formula	system	functional	remark	shortest lattice parameter of the pseudocubic cell [Å]	intermediate pseudo-cubic cell parameter [Å]	long-axis lattice parameter of the pseudocubic cell [Å]
antipolar orthorhombic (Pbca) ZrO2	clamped to the polar phase's (001) plane at +2% biaxial strain, in its own lowest orientation	r²SCAN+rVV10	not checked against measurements	4.951	5.162	5.376
tetragonal ZrO2 in P42/nmc with Sn at 6.25% of the cation sites and uncompensated O vacancies at 1.56% of the O sites	zero stress, one Zr30Sn2O63 special quasirandom structure (SQS)	PBEsol	not checked against measurements	5.074	5.075	5.196
antipolar Pbca phase of ZrO2 with Mg substituted on 3.12% of the cation sites and 1.56% of the O sites vacant for charge compensation	epitaxial constraint: polar phase (111), biaxial strain 0%, orientation of lowest energy for this phase, 1 SQS, Zr31MgO63	PBEsol	not checked against measurements	5.033	5.081	5.252
Gd-doped tetragonal (P42/nmc) HfO2 with Gd on 6.25% of cation sites and compensating vacancies on 1.56% of O sites	epitaxial constraint: polar phase (111), biaxial strain +2%, orientation of lowest energy for this phase, 1 SQS, Hf30Gd2O63	r²SCAN	not checked against measurements; the tetragonal cell is distorted, and is tetragonal only on average	5.112	5.117	5.230
antipolar orthorhombic (Pbca) HfO2	clamped to the polar phase's (111) plane at -1% biaxial strain, in its own lowest orientation	r²SCAN+rVV10	not checked against measurements	4.980	5.029	5.203
gallium- and fluorine-doped tetragonal ZrO2 (space group P42/nmc) with Ga on 12.5% of the cation sites and F on 6.25% of the anion sites	zero stress, one Zr28Ga4O60F4 special quasirandom structure (SQS)	LDA	not checked against measurements	5.014	5.020	5.165
aluminum- and fluorine-doped tetragonal Hf0.5Zr0.5O2 (space group P42/nmc) with Al on 12.5% of the cation sites and F on 6.25% of the anion sites	zero stress, one Hf14Zr14Al4O60F4 special quasirandom structure (SQS)	PBEsol	not checked against measurements; the tetragonal cell is distorted, and is tetragonal only on average	5.021	5.032	5.214
tetragonal (P42/nmc) HfO2 with Sc on 12.5% of the cation sites and F on 6.25% of the anion sites	stress-free, one quasi-random Hf28Sc4O60F4 cell	HSE06	not checked against measurements; the tetragonal cell is distorted, and is tetragonal only on average	5.064	5.094	5.195
m-phase (P21/c) ZrO2 containing 6.25 at.% La on a cation basis and compensating V_O on 1.56% of the O sites, with La successively filling adjacent cation planes parallel to (001) of the polar phase	Zr30La2O63 supercell, cell shape and volume relaxed to zero stress	HSE06	not checked against measurements	5.196	5.222	5.362
Ti-doped t-HfO2 (P42/nmc, 6.25% Ti on cation sites)	epitaxial constraint: polar phase (111), biaxial strain -3%, orientation of lowest energy for this phase, 1 SQS, Hf30Ti2O64	PBEsol	not checked against measurements; the tetragonal cell is distorted, and is tetragonal only on average	5.063	5.077	5.295
Mn-substituted m-phase HfO2 (P21/c) with a Mn cation fraction of 9.38% and a compensating O-vacancy fraction of 4.69%	zero stress, one Hf29Mn3O61 special quasirandom structure (SQS)	HSE06	not checked against measurements	5.143	5.144	5.301
antipolar Pbca phase of HfO2 with Sr substituted on 3.12% of the cation sites and 1.56% of the O sites vacant for charge compensation	epitaxial constraint: polar phase (111), biaxial strain +1%, orientation of lowest energy for this phase, 1 SQS, Hf31SrO63	r²SCAN+rVV10	not checked against measurements	5.036	5.090	5.261